DFT results

- Tl2SnTe3(100) slab [Pnma]: r2SCAN+rVV10 specific surface energy 0.31 J/m^2
- CaLa2GeO6(112) slab [P21/c]: DFT (r2SCAN) specific surface energy 0.94 J/m^2
- ZrMoMn [Cmcm]: DFT (r2SCAN) mean atomic volume 17.0 Å^3/atom
- Nb3Cr3C [Fd-3m]: DFT (PBEsol) magnetic moment 0.00 μB/atom
- HgSbAs [R3m]: r2SCAN+rVV10 magnetic moment 0.00 μB/atom
- Sc2O2(TeO3) [P21/c]: DFT (r2SCAN) rigidity modulus 53 GPa, elastic modulus (E) 133 GPa
- orthorhombic lanthanum gallate: DFT (r2SCAN) magnetic moment 0.00 μB/atom
- melilite-type Ba2ZnGe2OS6: DFT (r2SCAN) rigidity modulus 21 GPa, elastic modulus (E) 56 GPa